Computed values

crystal	symmetry	case	method	volume [Å^3/atom]
monoclinic PtIrGeSi	Pm, no. 6	-1.5% biaxial strain in the (010) plane	r²SCAN	15.1
delta-Sb2Te	-	+1.5% uniaxial strain along [11-20]	rVV10	34.0
rhombohedral SnSi7	R-3m, no. 166	-	PET-OMat-S (machine-learned potential)	21.9
Ir2Co	C2/m	-	PET-OMat-S (machine-learned potential)	13.4
hexagonal Hf6SnBi2	P-62m, no. 189	P-62m order with 50% unlike pairs	GGA-PBEsol	22.3
trigonal GaAl3SbAs3	P3m1, no. 156	-1.2% biaxial strain in the (0001) plane	GGA-PBEsol	24.0
Cs3ScF6	Fm-3m	-	PET-MAD-S 1.6 (machine-learned potential)	22.1
trigonal Si3C2Sn	P3m1, no. 156	-0.75% biaxial strain in the (0001) plane	GGA-PBEsol	14.9